Simulation summary

| Compound | Symmetry | Method | Remark | Mixing enthalpy with respect to I4/mmm MgPt2Ga and I4/mmm CdPt2Ga [meV per atom] |
|---|---|---|---|---|
| ordered Mg0.5Cd0.5Pt2Ga | Cmmm, no. 65 | LDA | doubtful: it includes the strain energy of another functional's geometry | 3.925 |